MnNbVO6 in Cm by r2SCAN+U → mean phonon frequency (Mn) 161 cm-1, mean phonon frequency (Nb) 266 cm-1, mean phonon frequency (V) 354 cm-1, mean phonon frequency (O) 434 cm-1
EuTaO4 in C2/c by DFT (r2SCAN) → mean phonon frequency (Eu) 141 cm-1, mean phonon frequency (Ta) 181 cm-1, mean phonon frequency (O) 444 cm-1
LaCuTeS in P2_1/c by DFT (r2SCAN) → mean phonon frequency (La) 103 cm-1, mean phonon frequency (Cu) 114 cm-1, mean phonon frequency (Te) 106 cm-1, mean phonon frequency (S) 232 cm-1
intermetallic CaAuIn2 in Cmcm by DFT (r2SCAN) → mean phonon frequency (Ca) 148 cm-1, mean phonon frequency (Au) 77 cm-1, mean phonon frequency (In) 105 cm-1